DFT results

r2SCAN + Boltzmann transport with electron-phonon scattering gives A15 Mo3Ga (remark: this method missed its lab check) a phonon-limited electrical resistivity at 295 K of 25.4 micro-ohm cm and an EMFP at 295 K (ρλ product / phonon-limited resistivity) of 5.21 nm.

DFT (r2SCAN) predicts that a Zn atom (bonded to 4 O; 2.35 Å from the defect) at interstitial H (charge +1; as a hydroxyl; nearest metals Zn at 2.3 Å, Zn at 2.6 Å, Zn at 2.7 Å, In at 2.8 Å and In at 2.8 Å) in amorphous In-Ga-Zn oxide (In:Ga:Zn = 4:2:3) (remark: such values missed their lab check; a learned potential made the glass) has a ⁶⁷Zn C_Q of -13.4 MHz and an electric field gradient asymmetry parameter of 0.82.

r2SCAN with HSE06 band edges predicts that a substitutional silicon impurity at the tin site in cassiterite (SnO2) (at the chemical-potential limit giving the lowest formation energy, Δμ(Si) = -3.45 eV, Δμ(Sn) = 0 eV (elemental references)) (remark: not checked against measurements) has an E_f(q = +2, E_F = E_VBM) of 1.39 eV, an E_f(q = 0, E_F = E_VBM) of 1.85 eV and a formation energy with the Fermi level at midgap of 1.85 eV.

r2SCAN+rVV10 with HSE06 band edges predicts that a substitutional nitrogen impurity at the sulfur site in 1T-HfS2 (each chemical potential set to the energy per atom of the pure element) (remark: not checked against measurements) has a formation energy with the Fermi level at midgap of 1.08 eV and an equilibrium charge state for a mid-gap Fermi level of -1 e.

DFT (PBEsol) predicts that a (110) SrTiO3/SrZrO3 perovskite SL (period of 1 + 1 cation layers, stress-free P21 structure, a ≤ b in pseudocubic notation) (remark: not checked against measurements; omits the quantum motion that keeps real SrTiO3 non-polar) has a mean polar off-centring of titanium along the a axis of 0.000 angstrom, an average polar displacement of Ti along b of 0.000 angstrom and an average polar displacement of Ti along c of 0.201 angstrom.

ωB97X-D3(BJ) gives gaseous IrI4 (name: iridium tetraiodide) a shortest Ir–I bond length (central atom to ligand) of 2.478 angstrom, a longest center-to-ligand Ir–I distance of 2.508 angstrom, a minimum I-Ir-I angle of 100 deg and a ∠(I–Ir–I)_max of 143 deg.

DFT (r2SCAN) gives wurtzite-structure ZnO containing 4.17 at.% lithium and 4.17 at.% yttrium relative to total cations (no applied stress, one SQS realization with cell contents Zn44Li2Y2O48) (remark: not checked against measurements) an a lattice parameter of 3.259 angstrom and a c-axis lattice parameter of 5.201 angstrom.

transition-state theory on HSE06//r2SCAN+rVV10 with r2SCAN+rVV10's prefactor predicts that a single Rh adatom on bare AlN(10-10) (remark: the same calculation in r2SCAN+rVV10 missed its lab check on barriers) has a jump rate per path along the easiest diffusion direction at 25 °C of 6e+07 s⁻¹, a jump rate per path along the easiest diffusion direction at 100 °C of 5e+08 s⁻¹, a jump rate per path along the easiest diffusion direction at 250 °C of 5.5e+09 s⁻¹ and a jump rate per path along the easiest diffusion direction at 400 °C of 2.1e+10 s⁻¹.